DFT results

When Sc2Mn2PbSi (Imma) is calculated with optB88-vdW (remark: doubtful: it includes the strain energy of another functional's geometry), the energy of mixing from ScMnPb and ScMnSi in the P4/nmm structure is 112.9 meV/atom.